Calculated properties

hybrid DFT (HSE06) predicts that trigonal AuCa₆N₃Br₂ in P3̄m1, trigonal has a calculated band gap of 1.60 eV.